Calculated properties

According to rev-vdW-DF2, hexagonal Al$_{2}$SeS (P$\bar{6}$m2, no. 187) has a lowest q = 0 optical phonon frequency ν$_{opt}$ (minus sign if imaginary) of 22.62 1/cm.
At the PET-OMat-S+D3(BJ) (machine-learned potential) level, rhombohedral Ti$_{2}$Ni$_{2}$InP (R3m, no. 160) shows a lowest q = 0 optical phonon frequency ν$_{opt}$ (minus sign if imaginary) of 125.6 1/cm.
According to PET-OMat-S (machine-learned potential), tetragonal Sr$_{2}$CrCoO$_{6}$ (P4/mmm, no. 123) has a lowest q = 0 optical phonon frequency ν$_{opt}$ (minus sign if imaginary) of 107.4 1/cm.
According to PET-MAD-S 1.6 (machine-learned potential), rhombohedral LiAc$_{4}$HgGe$_{2}$ (R$\bar{3}$m, no. 166) has a lowest q = 0 optical phonon frequency ν$_{opt}$ (minus sign if imaginary) of 45.99 1/cm.
According to PBE+D3(BJ), trigonal In$_{3}$GaSe$_{4}$ (P3m1, no. 156) has a lowest q = 0 optical phonon frequency ν$_{opt}$ (minus sign if imaginary) of 18.58 1/cm.
According to r²SCAN, InAl3N4 (P3m1) has a lowest q = 0 optical phonon frequency ν$_{opt}$ (minus sign if imaginary) of 99.18 1/cm.
According to PBEsol, trigonal PbSn$_{2}$Se$_{3}$ (P$\bar{3}$m1, no. 164) (uniaxial ε_[0001] = -4.5%, ε$_{⊥}$ = 0) has a lowest q = 0 optical phonon frequency ν$_{opt}$ (minus sign if imaginary) of 61.13 1/cm.
At the PBEsol level, defect chalcopyrite mercury gallium selenide (I$\bar{4}$, no. 82) (+1.5% uniaxial deformation along [001]) shows a lowest q = 0 optical phonon frequency ν$_{opt}$ (minus sign if imaginary) of 49.57 1/cm.
At the PET-OMAD-S (machine-learned potential) level, hexagonal BaAlSi (P$\bar{6}$m2, no. 187) (biaxial ε$_{∥}$ = -1.5%, (0001) plane) shows a lowest q = 0 optical phonon frequency ν$_{opt}$ (minus sign if imaginary) of 97.65 1/cm.
At the PBEsol level, InGaAl2N4 (P-42m) (+0.5% biaxial strain in the (001) plane) shows a lowest q = 0 optical phonon frequency ν$_{opt}$ (minus sign if imaginary) of 152.1 1/cm and a mean clamped-ion dielectric constant of 5.733.
At the r²SCAN level, cubic thorium hexaboride (Pm$\bar{3}$m, no. 221) (biaxial ε$_{∥}$ = +1.6%, (001) plane) shows a lowest q = 0 optical phonon frequency ν$_{opt}$ (minus sign if imaginary) of 162.4 1/cm.
According to WC, tetragonal Ni$_{2}$PCl (P$\bar{4}$m2, no. 115) (biaxial ε$_{∥}$ = +2%, (001) plane) has a lowest q = 0 optical phonon frequency ν$_{opt}$ (minus sign if imaginary) of 107.8 1/cm.
According to MACE-MPA-0 (machine-learned potential), tetragonal Nb$_{2}$S$_{5}$ (I4/mmm, no. 139) has a lowest q = 0 optical phonon frequency ν$_{opt}$ (minus sign if imaginary) of -94.27 1/cm.
According to MACE-MPA-0 (machine-learned potential), tetragonal Sn$_{2}$BiTaO$_{6}$ (P4/mmm, no. 123) has a lowest q = 0 optical phonon frequency ν$_{opt}$ (minus sign if imaginary) of -247.1 1/cm.
At the SevenNet-l3i5 (machine-learned potential) level, rhombohedral Zr$_{5}$Al$_{2}$C$_{3}$ (R$\bar{3}$m, no. 166) shows a lowest q = 0 optical phonon frequency ν$_{opt}$ (minus sign if imaginary) of 53.38 1/cm.
At the PET-MAD-S 1.6+D3(BJ) (machine-learned potential) level, a 2D sheet of HfSTe (in-plane ε$_{xx}$ = ε$_{yy}$ = +2.25%) shows a lowest q = 0 optical phonon frequency ν$_{opt}$ (minus sign if imaginary) of 66.05 1/cm.
According to GFN1-xTB (tight binding), CuPt-ordered InGaP2 (R3m) (+3% biaxial strain in the (0001) plane, other dimensions held) has a lowest q = 0 optical phonon frequency ν$_{opt}$ (minus sign if imaginary) of 58.90 1/cm.
At the LDA level, a 2D sheet of molybdenum disulfide (ε$_{yy}$ = +1.6%, other strain components zero, y in-plane and ⊥ shortest lattice vector) shows a lowest q = 0 optical phonon frequency ν$_{opt}$ (minus sign if imaginary) of 286.9 1/cm.
According to PET-MAD-S 1.6 (machine-learned potential), Zn4SO7 (F-43m) has a lowest q = 0 optical phonon frequency ν$_{opt}$ (minus sign if imaginary) of -46.15 1/cm.
According to MACE-MPA-0 (machine-learned potential), a sheet of WS2 (+4.5% uniaxial strain along a shortest lattice vector) has a lowest q = 0 optical phonon frequency ν$_{opt}$ (minus sign if imaginary) of 252.4 1/cm.
According to r²SCAN, delafossite CuInO2 (R-3m) has a lowest q = 0 optical phonon frequency ν$_{opt}$ (minus sign if imaginary) of 121.8 1/cm.
At the r2SCAN+rVV10 level, trigonal MgZnO$_{2}$ (P3m1, no. 156) shows a lowest q = 0 optical phonon frequency ν$_{opt}$ (minus sign if imaginary) of 133.3 1/cm.
According to PBEsol, CuPt-ordered InAlP2 (R3m) (at 0.5 GPa) has a lowest q = 0 optical phonon frequency ν$_{opt}$ (minus sign if imaginary) of 74.39 1/cm.
At the PBE level, trigonal Cu$_{2}$InScO$_{4}$ (P$\bar{3}$m1, no. 164) (using the Cu$_{2}$InAlO$_{4}$ cell parameters) shows a lowest q = 0 optical phonon frequency ν$_{opt}$ (minus sign if imaginary) of 29.34 1/cm.